Simulation summary

r2SCAN gives α-Si3N4 (P31c) (+4.5% shear strain between [0001] and [11-20]) a mean nearest-neighbour (NN) spacing of 1.726 Å, a shortest Si–X distance (X in the first shell) of 1.708 Å and a longest Si bond length in the first coordination shell of 1.761 Å. r2SCAN predicts that D1a WNi<sub>4</sub> (under uniaxial strain of +2.4% in the [110] direction, other dimensions fixed) has a mean nearest-neighbour (NN) spacing of 2.518 Å, a shortest W–X distance (X in the first shell) of 2.521 Å and a longest W bond length in the first coordination shell of 2.597 Å. HSE06 gives Cs1 In1 Mo2 O8 (P-3m1) (same cell size and shape as RbInMo<sub>2</sub>O<sub>8</sub>) a mean nearest-neighbour (NN) spacing of 1.889 Å and a mean distance between the cesium site and the 20 closest atoms of 3.547 Å. r2SCAN gives K2HgSiSe4 (I-42m) (+2.4% uniaxial strain along [001], other dimensions held) a mean nearest-neighbour (NN) spacing of 2.624 Å, a shortest K–X distance (X in the first shell) of 3.348 Å and a longest K bond length in the first coordination shell of 4.014 Å. HSE06 predicts that Cu2InGaS4 (I-4) (+1.5% uniaxial strain along [110], other dimensions held) has a mean nearest-neighbour (NN) spacing of 2.339 Å, a shortest In–X distance (X in the first shell) of 2.477 Å and a longest In bond length in the first coordination shell of 2.482 Å. r2SCAN predicts that As1 Ga4 N1 P2 (Pmm2) (same cell size and shape as Ga<sub>4</sub>NP<sub>2</sub>Sb) has a mean nearest-neighbour (NN) spacing of 2.300 Å and a mean distance between the arsenic site and the 4 closest atoms of 2.439 Å. r2SCAN+rVV10 predicts that Ca2Ge4AsP3 (Pm) (+6.75% shear strain between [010] and [001]) has a mean nearest-neighbour (NN) spacing of 2.542 Å, a shortest Ca–X distance (X in the first shell) of 2.788 Å and a longest Ca bond length in the first coordination shell of 3.051 Å. r2SCAN predicts that Ag1 Au1 Ir2 Sn8 (I4/mmm) (shear strain of +2.25% between the [001] and [100] directions) has a mean nearest-neighbour (NN) spacing of 2.787 Å, a shortest Au–X distance (X in the first shell) of 2.859 Å and a longest Au bond length in the first coordination shell of 2.896 Å. r2SCAN gives Sb2 V1 (I4/mcm) (biaxially strained by -3% in the (110) plane, cell otherwise fixed) a mean nearest-neighbour (NN) spacing of 2.763 Å, a shortest V–X distance (X in the first shell) of 2.705 Å and a longest V bond length in the first coordination shell of 2.814 Å. r2SCAN predicts that Al1 In2 Sb3 (P3m1) (same cell size and shape as In<sub>2</sub>GaSb<sub>3</sub>) has a mean nearest-neighbour (NN) spacing of 2.749 Å and a mean distance between the aluminum site and the 4 closest atoms of 2.723 Å. r2SCAN predicts that Lu1 Ni2 Si2 (I4/mmm) (under uniaxial strain of +2% in the [100] direction, other dimensions fixed) has a mean nearest-neighbour (NN) spacing of 2.423 Å, a shortest Lu–X distance (X in the first shell) of 3.020 Å and a longest Lu bond length in the first coordination shell of 3.094 Å. r2SCAN gives Ba2 Cd1 O6 Te1 (R-3) (biaxially strained by +3.6% in the (0001) plane, cell otherwise fixed) a mean nearest-neighbour (NN) spacing of 2.181 Å, a shortest Ba–X distance (X in the first shell) of 2.870 Å and a longest Ba bond length in the first coordination shell of 3.283 Å. r2SCAN predicts that Ba2 O7 Ta2 (Imma) (shear strain of +3.6% between the [001] and [010] directions) has a mean nearest-neighbour (NN) spacing of 2.077 Å, a shortest Ta–X distance (X in the first shell) of 1.930 Å and a longest Ta bond length in the first coordination shell of 2.051 Å. r2SCAN predicts that CsLiZnF6 (P312) (+3% shear strain between [11-20] and [1-100]) has a mean nearest-neighbour (NN) spacing of 2.007 Å and a longest Zn bond length in the first coordination shell of 1.900 Å. r2SCAN gives Ga4 N5 Y1 (I4/m) (same cell size and shape as ScGa<sub>4</sub>N<sub>5</sub>) a mean nearest-neighbour (NN) spacing of 2.005 Å and a mean distance between the yttrium site and the 6 closest atoms of 2.244 Å. r2SCAN gives Ga2Al2P3As (P3m1) (on the lattice of Ga2Al2P3Sb) a mean nearest-neighbour (NN) spacing of 2.432 Å and a mean distance between the arsenic site and the 4 closest atoms of 2.480 Å.